## intermetallic Hf₃ZrZn₂In₅ in Pm
r2SCAN results
mean distance from Zr to its 12 nearest neighbours: 3.050 Å
mean distance from Hf to its 12 nearest neighbours: 3.070 Å